{"compound": "clean GaN(10-10), with one Mg atom in the nearest like top site that isn't bonded to the site", "system": "reaction NH3(g) → NH2* + H* (dissociative adsorption; NH2 goes to the Ga atom and H to the N atom) at two bonded surface atoms (bare Ga and bare N), 1.32 nm² cell", "method": "rev-vdW-DF2//r²SCAN+rVV10", "remark": "not checked against measurements", "reaction energy with the separated reactants as the zero of energy, to the product [eV]": -2.24}
{"compound": "Ge(111), with one H on each top Ge atom", "system": "etch step (*Ge)GeCl3 + H2O(g) → *GeH + GeCl3(OH)(g) (H2O breaking the last Ge-Ge back bond), 1.25 nm² cell", "method": "r²SCAN+rVV10", "barrier ZPE correction (referenced to the adsorbed initial state) [eV]": -0.10, "zero-point energy difference, transition state minus isolated reactants [eV]": -0.06, "ZPE correction to E_ads (before reaction) [eV]": 0.05, "ZPE contribution to the overall reaction energy (reactants and products both separated) [eV]": -0.03}
{"compound": "[VO(C2H4NO2)(H2O)3]⁺ dissolved in water", "system": "distorted octahedral, doublet, ligand bound by 1 amine N and 1 carboxyl O; ligand, in any protonation state: glycinate", "method": "B3LYP-D4/C-PCM with no outer waters", "vanadium–carboxyl oxygen bond length [angstrom]": 1.951, "V-N(amino) bond length [angstrom]": 2.104, "V–O(oxido) bond length [angstrom]": 1.585, "shortest V–O(water) distance [angstrom]": 2.083, "longest V–OH2 bond length [angstrom]": 2.299}
{"compound": "clean InSb (110)", "system": "reaction PH2C(CH3)3(g) → PHC(CH3)3* + H* (dissociative adsorption; PHC(CH3)3 goes to the In atom and H to the Sb atom) at two bonded surface atoms (bare In and bare Sb), 1.80 nm² cell", "method": "ωB97M-V//r²SCAN+rVV10", "remark": "not checked against measurements", "pre-reaction adsorption energy, negative when bound [eV]": -1.10, "reaction energy with the separated reactants as the zero of energy, to the product [eV]": -0.39}
{"compound": "indium zinc oxide (amorphous, 2 In per 1 Zn)", "system": "Zn atom (bonded to 4 O; 3.18 Å from the defect) at interstitial H (charge -1; as a hydroxyl; nearest metals Zn at 2.3 Å, Zn at 2.4 Å, Zn at 2.7 Å, In at 2.7 Å and In at 3.0 Å)", "method": "LAK on r²SCAN geometries", "remark": "such values missed their lab check; a learned potential made the glass; it may ionize in a larger cell; metals trap two of the electrons, and in HSE06 such forms are almost never as stable as charge +1", "C_Q(⁶⁷Zn) [MHz]": 13.3}
{"compound": "SiH2I2(ads) → SiH2I(ads) + I(ads) over I-precovered (5.1 per nm²) Ru/Si-terminated RuSi(110) of the CsCl type", "system": "0.97 nm² cell", "method": "RPBE//rev-vdW-DF2", "remark": "not checked against measurements", "ΔE_rxn (species adsorbed separately) [eV]": -0.04}
{"compound": "niobium trialuminide", "space_group": "I4/mmm", "system": "D022 structure, in compression along [001], other stresses relaxed", "method": "r2SCAN meta-GGA", "bond distance r_Nb–Al (bond stretched most by the load, compressive strain 10%) [angstrom]": 2.771, "bond distance r_Nb–Al (bond stretched most by the load, compressive strain 12%) [angstrom]": 2.795, "bond distance r_Nb–Al (bond stretched most by the load, compressive strain 14%) [angstrom]": 2.826, "bond distance r_Nb–Al (bond stretched most by the load, compressive strain 16%) [angstrom]": 2.862}
{"compound": "tungsten mononitride", "space_group": "Pm-3m", "system": "dissolved Hf, rich limits set by the pure elements or spontaneous vacancies, ignoring other compounds", "method": "optB86b-vdW on r²SCAN geometries", "remark": "not checked against measurements; this route is in doubt", "equilibrium interstitial diffusion activation energy Q in the W-rich limit, measured from its lowest-energy site [eV]": 6.17, "equilibrium interstitial diffusion activation energy Q in the N-rich limit, measured from its lowest-energy site [eV]": 6.72}